With WC, we obtain for a 2D sheet of hafnium ditelluride (HfTe₂) a density of states within about 0.2 eV of the Fermi level of 0.248 states/eV per atom.